Simulation summary

Task: estimate the N12 result for triclinic Hf2ZrSnS8 (space group P-1) (P-1-ordered).
Answer: hole effective mass (harmonic mean over directions) 0.856 m_e

Task: estimate the r2SCAN result for YFeGe2 (space group Cmcm).
Answer: E_form -0.37 eV atom⁻¹

Task: estimate the HSE06+D3(BJ) result for CuAgIrBr6 (space group R3) (+2.4% biaxial strain in the (0001) plane).
Answer: magnetic moment 0.11 μB/atom

Q: What does HSE06 give for cubic CrAl (space group Fd-3m)?
A: The calculated band gap is 0.87 eV.